DFT results

Crystal, Case, Functional, Remark, ΔE_rxn for the ligand-uptake step [eV]
"fluorinated bixbyite In2O3(111), with 3.4 F per nm²", "reaction In* + NH3(g) → In(NH3)* at a top In atom (originally bonded to 3 O and 3 F), 1.78 nm² cell", r2SCAN+rVV10, not checked against measurements; a state may be metastable, -0.86
chlorine-terminated m-HfO2(-111) with a Cl surface density of 9.2 nm⁻², "reaction Hf* + Cl* + CH3SH(g) → Hf(SCH3)* + HCl(g) at a top Hf atom (originally bonded to 4 O and 3 Cl), 1.31 nm² surface cell", ωB97M-V//r2SCAN+rVV10, not checked against measurements; includes the strain of a crowded layer; may include a rearrangement of the surface, 0.22
NiCl2(10-14) slab with one more NiCl2 unit, "reaction Ni* + pyridine(g) → Ni(py)* (py = pyridine) at the added Ni atom (originally bonded to 4 Cl), 1.44 nm² surface cell", rev-vdW-DF2//r2SCAN+rVV10, not checked against measurements, -1.90
"fluorinated wurtzite ZnO(10-10), with 11.9 F per nm²", "reaction Zn(NH2)* + F* + NH3(g) → Zn(NH2)2* + HF(g) at a top Zn atom (originally bonded to 4 F and 1 O), 1.34 nm² cell", rev-vdW-DF2//r2SCAN+rVV10, "not checked against measurements; the surface is metastable, as it has a lower form", 0.26
unmodified α-Al2O3(0001) surface, "reaction Al(hfac)* + Hhfac(g) → Al(hfac)2* + H* (on O) at a top Al atom (originally bonded to 3 O), 1.37 nm² surface cell", ωB97M-V//r2SCAN+rVV10, not checked against measurements; crowded by its periodic images, -2.64
α-AlF3(01-12) with one added AlF3 unit, "reaction AlCl* + F* + SiCl4(g) → AlCl2* + SiFCl3(g) at the added Al atom (originally bonded to 5 F), 1.92 nm² cell", rev-vdW-DF2//r2SCAN+rVV10, not checked against measurements; a state may be metastable, -0.08
bare MgO(100), "reaction Mg* + Hacac(g) → Mg(acac)* + H* (on O) at a top Mg atom (originally bonded to 5 O), 1.41 nm² cell", HSE06-D3(BJ)//r2SCAN+rVV10, not checked against measurements, -1.59
HfF4(100) surface, "reaction Hf(CH3)* + F* + CH4(g) → Hf(CH3)2* + HF(g) at a top Hf atom (originally bonded to 6 F), 1.52 nm² surface cell", rev-vdW-DF2//r2SCAN+rVV10, not checked against measurements, 2.55